formula	symmetry	system	theory	calculated band gap Eg [eV]
monoclinic Mo2SSeTe2	No. 8	two-dimensional crystal, 1L	rVV10	1.19